Computed values

## BiSb3Se3Te3, isolated sheet, +3% uniaxial strain in its plane, at right angles to a shortest lattice vector
PBEsol results
unit-cell parameter a: 4.115 Å
b-axis length: 7.399 Å
mean NN distance: 2.860 Å
height difference Δz between the highest and lowest atoms: 7.258 Å
distance from selenium to the closest atom in its first coordination shell: 2.709 Å
longest Se–X distance (X = first-shell neighbor): 2.937 Å

## SiGe [I-4m2], +1% uniaxial strain along [110]
PBEsol results
unit-cell parameter a: 3.939 Å
length of lattice vector c: 16.55 Å
mass density: 3.908 g cm⁻³
mean NN distance: 2.394 Å
distance from silicon to the closest atom in its first coordination shell: 2.374 Å
longest Si–X distance (X = first-shell neighbor): 2.403 Å

## InGaNSb [R3m], +1% biaxial strain in the (0001) plane
PBEsol results
unit-cell parameter a: 3.910 Å
length of lattice vector c: 19.59 Å
mass density: 6.152 g cm⁻³
mean NN distance: 2.187 Å
distance from nitrogen to the closest atom in its first coordination shell: 1.932 Å
longest N–X distance (X = first-shell neighbor): 1.932 Å

## Zn3GaAlO6 (zinc gallium aluminum oxide) [R3m], +1.5% uniaxial strain along [0001]
PBEsol results
unit-cell parameter a: 3.144 Å
length of lattice vector c: 42.19 Å
mass density: 5.364 g cm⁻³
mean NN distance: 1.944 Å
distance from oxygen to the closest atom in its first coordination shell: 1.815 Å
longest O–X distance (X = first-shell neighbor): 2.044 Å